DFT results

- the reaction Ir(cod)(Cp)* + O* → Ir(cod)* + cyclo[CH(O)CHCHCHCH]* on Ir(100), cod: 1,5-cyclooctadiene: r2SCAN+rVV10//rev-vdW-DF2 (remark: the same calculation in rev-vdW-DF2 missed its lab check; the path may rise further; the barrier may be too low, as DFT didn't follow the whole path; only an estimate, as no saddle converged) E_a relative to separately adsorbed reactants 0.14 eV
- polar o-HfO2 with 6.25% of the cations replaced by Gd and 1.56% of the O sites left vacant as compensation, epitaxially strained to the (001) plane of the polar phase at +1% biaxial strain, in its own lowest-energy orientation, single Hf30Gd2O63 SQS: r2SCAN+rVV10 cell volume divided by the number of cation sites 33.82 Å3, mean of the two in-plane normal stresses (positive in tension) 2.3 GPa